Simulation summary

Within HSE06, a film with its surfaces parallel to the (100) planes of CaAl2Te4 (thickness ≈ 12 Å, indices referred to the ordered cell, Se substituted for the outermost Te) is found to have an ionization potential of 6.11 eV.

Within HISS, the (100) surface of CsRbPdSe2 [Imm2] (3.8 Å film) is found to have an ionization potential of 4.23 eV.

Within N12, Tl2HSBr(100) [#11] (12.0 Å thin film) is found to have an ionization potential of 4.76 eV.

Li5NBr2(010) [#71] (14.9 Å thin film) was studied in LDA, where its ionization potential equals 3.33 eV.

Within PBEsol+D3(BJ), a film with its surfaces parallel to the (11-20) planes of KZnP (thickness: approx. 8 Å) is found to have an ionization potential of 3.85 eV.

Within SCAN+rVV10, LuH2O2Cl(010) [#11] (5.2 Å thin film) is found to have an ionization potential of 7.62 eV.

A film with its surfaces parallel to the (101) planes of Ca3W2N6 (thickness ≈ 8 Å, indices referred to the ordered cell, P substituted for the outermost N) was studied in HSE06, where its ionization potential equals 5.50 eV.

Na2HgSnSe4(100) [#82] (6.7 Å thin film) was studied in r2SCAN, where its ionization potential equals 6.14 eV.